Computed values

HSE06 hybrid DFT predicts that the (11-20) surface of HNiOCl in P63mc (6.6 Å film) has a film thickness measured between the outermost atomic centers of 5.743 Å and a shortest interatomic distance of 0.961 Å. r2SCAN meta-GGA predicts that the FrHPo(010) surface in No. 38 (12.5 Å film) has a film thickness measured between the outermost atomic centers of 9.856 Å and a shortest interatomic distance of 0.751 Å. HSE06 hybrid DFT predicts that the Cs$_5$H$_4$Br(100) surface in No. 12 (13.2 Å film) has a film thickness measured between the outermost atomic centers of 11.70 Å and a shortest interatomic distance of 2.930 Å. DFT (PBEsol) predicts that the Al(110) surface in No. 139 (10.0 Å film) has a film thickness measured between the outermost atomic centers of 8.160 Å.